At the DFT (LDA) level, the (110) surface of Ga3AsN2 (Cmc21) (10.3 Å film) shows a surface formation energy of 1.0 J/m2. According to DFT (LDA), fcc indium(110) (t_film = 10.1 Å) (remark: doubtful: it includes the strain energy of another functional's geometry) has a surface formation energy of 0.5 J/m2. Measurements on In (phase not stated) find a mean surface energy of 0.674 J/m² (high temperature, printed temperature unit doubtful). According to SevenNet-0 (machine-learned potential), CoCuGa₃(112̄0) (#156) (t_film = 8.2 Å) has a surface formation energy of 0.8 J/m2. At the DFT (PBE) level, the (100) surface of LuZrSb (I4/mmm) (4.3 Å film) shows a surface formation energy of 1.3 J/m2. According to DFT (PBE), rock salt titanium nitride(001) (#225) (t_film = 19.1 Å) has a surface formation energy of 1.2 J/m2. According to DFT (LDA), the (001) surface of pyrite FeS2 (Pa-3) (5.3 Å film) (remark: doubtful) has a surface formation energy of 1.5 J/m2. At the DFT (PBE) level, TiNbGe₂Si₂(100) (#5) (t_film = 8.5 Å) (remark: doubtful: it includes the strain energy of another functional's geometry) shows a surface formation energy of 1.6 J/m2. At the DFT (PBEsol) level, ordered W₀.₅Mo₀.₅Si₂(100) (#12) (t_film = 15.6 Å) shows a surface formation energy of 2.7 J/m2.